DFT results

Task: estimate the PBEsol result for Au-site As (As_Au) in Nb₃Au₂ (I4/mmm) (1 out of 10).
Answer: density of states within about 0.4 eV of the Fermi energy 0.604 states/eV per atom

Task: estimate the MACE-MPA-0 (machine-learned potential) result for AgCo₄MnTe₇Se (R3m).
Answer: ΔEf -0.18 eV per atom